{"compound": "lead cadmium tin sulfide (PbCdSnS3)", "space_group": "P3m1", "method": "LDA", "hole effective mass (harmonic mean over directions) [m0]": 0.451}
{"compound": "LiGaSTe", "space_group": "I2_12_12_1", "method": "PBEsol", "hole effective mass (harmonic mean over directions) [m0]": 0.394, "Voigt–Reuss–Hill shear modulus [GPa]": 17.87, "Young's modulus (Voigt–Reuss–Hill average) [GPa]": 46.08, "Voigt-Reuss-Hill Poisson ratio ν_VRH": 0.289, "speed of sound (longitudinal, polycrystalline) [km s⁻¹]": 3.832}
{"compound": "Na2YAsO4", "space_group": "P2/m", "method": "r2SCAN+D3(BJ)", "hole effective mass (harmonic mean over directions) [m0]": 1.024}
{"compound": "In2Ga3P3Se3", "space_group": "Pmm2", "method": "PBEsol", "hole effective mass (harmonic mean over directions) [m0]": 0.315, "Voigt–Reuss–Hill shear modulus [GPa]": 27.30, "Young's modulus (Voigt–Reuss–Hill average) [GPa]": 69.13, "Voigt-Reuss-Hill Poisson ratio ν_VRH": 0.266, "speed of sound (longitudinal, polycrystalline) [km s⁻¹]": 4.193}
{"compound": "TiSi3C4", "space_group": "P3m1", "method": "PBEsol", "hole effective mass (harmonic mean over directions) [m0]": 0.723, "Voigt–Reuss–Hill shear modulus [GPa]": 89.35, "Young's modulus (Voigt–Reuss–Hill average) [GPa]": 234.0, "single-crystal elastic constant C11 [GPa]": 415.5, "single-crystal elastic constant C12 [GPa]": 111.3}
{"compound": "MgZn2S2Se", "space_group": "I-4m2", "method": "mBJ", "hole effective mass (harmonic mean over directions) [m0]": 0.648}
{"compound": "HfGeO4", "space_group": "I-4m2", "method": "revTPSS", "hole effective mass (harmonic mean over directions) [m0]": 3.465}
{"compound": "ordered Cd0.4Zn0.6Te", "space_group": "I-4m2", "method": "PBEsol", "hole effective mass (harmonic mean over directions) [m0]": 0.166, "Voigt–Reuss–Hill shear modulus [GPa]": 19.12, "Young's modulus (Voigt–Reuss–Hill average) [GPa]": 50.43, "single-crystal elastic constant C11 [GPa]": 76.14, "single-crystal elastic constant C12 [GPa]": 23.84}
{"compound": "Sb6WO12", "space_group": "R-3", "method": "MS0", "remark": "doubtful", "hole effective mass (harmonic mean over directions) [m0]": 1.256}
{"compound": "ordered Cd0.5Zn1.5SiO4", "space_group": "R-3m", "method": "r2SCAN", "hole effective mass (harmonic mean over directions) [m0]": 1.124}
{"compound": "ordered KLi2As0.5Sb0.5", "space_group": "Pmm2", "method": "PBEsol+D3(BJ)", "hole effective mass (harmonic mean over directions) [m0]": 0.358}
{"compound": "Li2AgBiI6", "space_group": "R3", "method": "r2SCAN", "hole effective mass (harmonic mean over directions) [m0]": 1.835}
{"compound": "Ba2O2Te", "space_group": "C2/m", "method": "MS-PBEl", "hole effective mass (harmonic mean over directions) [m0]": 0.679}
{"compound": "ordered ZnS0.4Se0.2Te0.4", "space_group": "Cm", "method": "r2SCAN", "remark": "doubtful", "hole effective mass (harmonic mean over directions) [m0]": 0.304}
{"compound": "ordered GaP0.8Sb0.2", "space_group": "I-4m2", "method": "r2SCAN", "hole effective mass (harmonic mean over directions) [m0]": 0.208}
{"compound": "cesium lithium cadmium sulfide (CsLiCdS2)", "space_group": "P3m1", "method": "MS1", "hole effective mass (harmonic mean over directions) [m0]": 0.814}